Computed values

GGA-PBEsol run on ScTaCo2Bi2 in Pmn21, (010) surface, 8.6 Å film finished: surface energy = 1.86 J/m2
GGA-PBEsol run on Nb₂WMo₆ in C2/m, (100)-oriented surface, d_slab = 6.1 Å finished: density of states within about 0.2 eV of the Fermi level = 1.071 states/eV per atom